Computed values

PBEsol gives In3BAs3Sb (Pmm2, orthorhombic) a compression modulus of 58 GPa.
AM05 gives Li2LaYTe4 (P2/m) an E_form of -1.34 eV/atom.
LDA predicts that Zr5Co (P4/mmm, tetragonal) ([100], [001] shear strain component = +4.5%) has a DOS within ~0.2 eV of EF of 1.138 states/eV per atom.
HSE06 gives Zr2RhP (Amm2, orthorhombic) a theoretical band gap of 0.00 eV.
rVV10 predicts that BiSAt (P21/m, monoclinic) (uniaxially strained by +1.5% along [100]) (remark: without LO-TO splitting) has a highest optical phonon frequency at Γ of 232 cm-1.
r2SCAN predicts that TiMn2Ga (Fm-3m, cubic) (remark: doubtful) has a cell volume per atom of 14.2 Å³ per atom.
evGW@r²SCAN gives KTlS3 (Cmc21, orthorhombic) a theoretical band gap of 2.41 eV.
MGGAC gives KGeF3 (P21/m, monoclinic) (remark: doubtful) an electron effective mass m* of 1.37 m₀.